Calculated properties

| formula | space group | system | method | remark | surface energy per unit area [J m-2] |
|---|---|---|---|---|---|
| Ga2 Mg3 Pd3 | Cmcm | (001) face, 13.1 Å slab | HSE03 | doubtful: it includes the strain energy of another functional's geometry | 0.98 |
| cadmium selenide | P4$_{2}$/mnm | (101) face, 11.2 Å slab | MACE-MPA-0 (machine-learned potential) | - | 0.27 |